Calculated properties

Within PBEsol on r²SCAN+rVV10 geometries, the short-circuited Pd/PbZr0.5Ti0.5O3/Pd heterostructure (tetragonal P4mm film, all layers (001)-oriented) (17 metal-cation planes, (Zr,Ti)O2-ended, ordered alloy, fcc Pd coherently strained to the film, abrupt and single-domain) (remark: not checked against measurements; sensitive to spin) is found to have an out-of-plane electric field Ez inside the film (negative if antiparallel to P) of -3.2 MV/cm.

SiF4 adsorbed on low-cristobalite SiO2(101) with a surface F density of 4.9 nm⁻² (molecular adsorption, coverage 0.61 nm⁻²) was studied in ωB97M-V//r²SCAN+rVV10 (remark: not checked against measurements), where its adsorption energy, negative when adsorption is favourable equals -0.29 eV.

Within RPBE ΔSCF on r²SCAN+rVV10 geometries, an O atom (bonded to C and Si) of intact adsorbed Si(OEt)4 on bare TiN (100) substrate (at a coverage of 0.86/nm²) (remark: not checked against measurements; the hole is probably overscreened in this small cell) is found to have a core-level O 1s binding-energy shift (relative to O bonded to C and Si in gaseous Si(OEt)4, after adding the adsorbate-free surface's work function) of -1.82 eV.

a Si dangling bond (backed by three Si) near the interface of HfO2 on Si(001) (0.7 Å into the Si from interface 2, the lower (001) face of Si against HfO2, total charge 0, reaction: Si-F + H2O → Si-OH + HF) was studied in HSE06 (remark: one path at one site in one model; an end point may not be fully relaxed; the path dips below its start; not checked against measurements), where its EIS − [E(neutral passivated site) + E(H2O, gas)] equals -0.49 eV.

Within r2SCAN, decohesion at a (100) layer of interstitial carbon atoms in Mo (Im-3m, No. 229) (C at the cleaved surface after relaxation, C areal density 2.52 nm⁻², i.e. 1 per 4 in-plane primitive cells, uncharged cell, interlayer spacing 1.58 Å at the cut) (remark: r2SCAN probably overstates the clean faces' magnetism) is found to have a vacuum work function (of the face with C) of 4.06 eV.

Within rev-vdW-DF2, an ordered monolayer of the thiol C18H38S (R-SH → RS* + ½ H2, R = octadecyl) on bare Al(111) surface (molecules packed at 3.63 per nm², 1 to a cell) (remark: not checked against measurements; a thicker slab binds a little more weakly) is found to have a ΔE_rxn per molecule (vs uncoated surface + gas, negative if favourable) of -2.72 eV and a SAM formation energy per area vs the unfunctionalized surface and gas-phase precursor (favorable when negative) of -9.9 eV/nm².

the aqueous [Ru(C2H5O7P2)(OH)(H2O)2] complex (octahedral, triplet, ligand bound by 1 alcohol O and 2 phosphoryl O, protonated at phosphoryl O ×2; ligand, in any protonation state: 1-hydroxyethane-1,1-diphosphonate) was studied in ωB97M-V/SMD//B3LYP-D4 with no outer waters, where its HOMO eigenvalue equals -9.600 eV, its LUMO energy (may be a diffuse state) equals -1.772 eV, its Gibbs energy of solvation in a continuum solvent equals -227.3 kJ/mol and its dipole magnitude equals 11.24 D.

a shorted capacitor of polar (Pca21) Hf0.5Zr0.5O2 (111) between Pt(111) electrodes (6 cation planes thick, ordered alloy, fcc Pt strained to fit the film, abrupt single-domain model, polarization counted from cubic fluorite, with 1/2 O removed and 1/2 N added for each outermost cation at its top interface, polarized away from the top interface) was studied in PBEsol on r²SCAN+rVV10 geometries (remark: the same calculation in HSE06 missed its lab check), where its EC − EF at the interface that the polarisation points away from equals 1.79 eV, its electron Schottky barrier height with polarization pointing toward the interface equals 2.02 eV, its hole barrier Φh at the interface with negative bound polarization charge equals 2.24 eV and its Schottky barrier for holes ΦBp (P toward the contact) equals 2.01 eV.

Within r²SCAN+rVV10//rev-vdW-DF2, an adlayer of acac on Al/Cu-terminated θ-CuAl2(101) (1.88 nm² cell, acac: acetylacetonate) (remark: not checked against measurements; the surface itself rearranges; at best metastable in rev-vdW-DF2) is found to have a Ē_f per adsorbate (θ = 3.7 nm⁻², zero of energy: CH4(g), H2O(g), H2(g)) of 4.46 eV.

Within HSE06 on r²SCAN geometries, the 60 Ga atoms in amorphous ternary oxide containing indium and gallium in a mole ratio of 1 to 5 (no defects, quench #3) (remark: such values missed their lab check; a learned potential made the glass) is found to have a mean absolute C_Q(⁷¹Ga) (all sites) of 17.7 MHz, a site-averaged magnitude of the ⁷¹Ga NMR quadrupolar coupling C_Q (39 sites with 4 O in the first coordination shell) of 17.6 MHz and a site-averaged magnitude of the ⁷¹Ga NMR quadrupolar coupling C_Q (20 sites with 5 O in the first coordination shell) of 17.7 MHz.

V_Al–N_O in theta-Al2O3 (charge +3, spin 1/2, on the Al site with 4 O at a mean 1.77 Å and the O site with 3 Al at a mean 1.83 Å, about Cs symmetry, nucleus: O with 3 Al at 1.76 to 1.86 Å, 2.99 Å from the atom with the most spin, mean of 2 alike) was studied in PBEsol on HSE06 geometries, where its ¹⁷O isotropic hyperfine coupling constant equals -4.81 MHz, its uniaxial hyperfine constant b of the oxygen-17 nucleus (A∥ = a + 2b) equals -2.08 MHz, its ¹⁷O NQCC equals 3.34 MHz and its integrated spin magnetization in the atom's Voronoi volume equals 0.011 electrons.

Within HSE06, Au on Si's site near the interface of SiO2 on Si0.75Ge0.25(001) strained to Si (within Si0.75Ge0.25, 3.6 Å from interface no. 1) (remark: one site in one model; one charge is only metastable) is found to have an Et − Ev (+1/0), Si0.75Ge0.25 of -0.13 eV and an Et − Ev (-1/-2), Si0.75Ge0.25 of 1.28 eV.

Within HSE06 ΔSCF on r²SCAN+rVV10 geometries, a C atom (in CH3Cl2Si; bonded to 3 H and Si) of reacted SiMeCl3 (split into CH3Cl2Si (on O) and Cl (on Hf)) on amorphous HfO2 with a surface OH density of 6.7 nm⁻² (at a coverage of 0.84/nm²) (remark: its lab check passed, but had no case like this; one small patch, and a learned potential made the glass; other products may be lower) is found to have a C 1s binding energy (referenced to the vacuum level of the adsorbate-free surface, calibrated to one measured line) of 289.08 eV.

Within ωB97M-V/SMD//B3LYP-D4, the aqueous oxidation of the Si-H bond of Si(SiH3)F2-H (a cluster model of silicon) by H2SO5 (3 further explicit waters, etchant at 1 mol/L, its parts already together, multistep oxidation) (remark: this method missed its lab check; the change with temperature is unreliable) is found to have an effective activation Gibbs energy at 80 °C (maximum rise above the lowest preceding minimum, reactants included) of 107.7 kJ/mol, a lg(k/s⁻¹) per bond from Eyring theory at 80 °C and c(preassociated etchant) = 1 mol/L of -3.1, an effective activation Gibbs energy at 130 °C (maximum rise above the lowest preceding minimum, reactants included) of 117.4 kJ/mol and a lg(k/s⁻¹) per bond from Eyring theory at 130 °C and c(preassociated etchant) = 1 mol/L of -2.3.

gaseous GeCl3(OiPr) (name: trichloro(isopropoxy)germane) was studied in G0W0@ωB97X-D3(BJ)//ωB97X-D3(BJ), where its binding energy of occupied level 13, counted from the highest, with levels of like energy grouped equals 16.6 eV, its binding energy of occupied level 14, counted from the highest, with levels of like energy grouped equals 18.6 eV and its binding energy of occupied level 15, counted from the highest, with levels of like energy grouped equals 20.0 eV.

Ti segregant at the N-terminated Ir(111)/TiN(111) coincidence interface (solute on an Ir site, 0.5 Å from the interface, 1.02 nm²/solute, 16:13 matched surface cells, rotated 13.9°, TiN strained by 0.8%/0.8%) was studied in r2SCAN (remark: not checked against measurements; an idealized interface, with no sites tried inside the TiN), where its energy change on moving the solute from a substitutional site in bulk Ir to the segregation site equals -0.59 eV.